Computed values

Compound & Space group & System & Functional & Remark & Formation energy [eV] \\
\hline
zinc-blende Si$_{0.5}$Ge$_{0.5}$ & F$\bar{4}$3m & neutral V$_\text{Si}$ center, Si-rich environment, 54 atoms per supercell & MACE-MPA-0 (machine-learned potential) & - & 2.04 \\
Al$_{5}$BN$_{4}$P$_{2}$ & P3m1 & neutral V$_\text{Al}$ center (site 3 of 5), 36-atom supercell, referenced to the pure elements & DFT (LDA) & - & 1.82 \\
Mo3B2 & P4/mbm & neutral H interstitial, 30-atom cell, B-rich & PET-OMat-S (machine-learned potential) & - & 0.78 \\
ordered Hg$_{0.5}$Zn$_{0.5}$S & R3m & neutral S$_\text{Hg}$ center, 28-atom supercell, referenced to the pure elements & DFT-PBE & - & 2.45 \\
KO4I & I41/a & neutral K vacancy, 24-atom cell, from the pure elements & PET-OMat-S+D3(BJ) (machine-learned potential) & - & 6.10 \\
rock-salt PbSe & Fm-3m & neutral Se vacancy, 32-atom cell, Se-rich & DFT-PBE & - & 2.17 \\
Ga2Al3P4As & Cm & neutral Ga vacancy (site 1 of 2), 30-atom cell, from the pure elements & DFT-PBE & doubtful: it includes the strain energy of another functional's geometry & 4.43 \\
molybdenum chromium carbide (MoCrC$_{2}$) & P6$_{3}$/mmc & neutral Mo$_\text{Cr}$ center, 32-atom supercell, referenced to the pure elements & DFT-PBEsol & - & -0.01 \\
ordered AlTa$_{0.5}$Nb$_{0.5}$N$_{2}$O & P1 & neutral V$_\text{Al}$ center (site 1 of 2), 30-atom supercell, referenced to the pure elements & DFT-PBE & - & 10.28 \\
ordered W$_{0.5}$Mo$_{0.5}$S$_{2}$ & R3m & neutral V$_\text{W}$ center, 24-atom supercell, referenced to the pure elements & PET-OMat-S+D3(BJ) (machine-learned potential) & - & 6.32 \\
zirconium silver germanide (Zr$_{3}$Ag$_{4}$Ge$_{2}$) & P31m & neutral V$_\text{Ag}$ center (9-fold site), 27-atom supercell, referenced to the pure elements & WC & doubtful: it includes the strain energy of another functional's geometry & 0.72 \\
LaYO3 & C2/m & neutral O vacancy (site 1 of 3), 30-atom cell, from the pure elements & DFT-PBEsol & - & 6.61 \\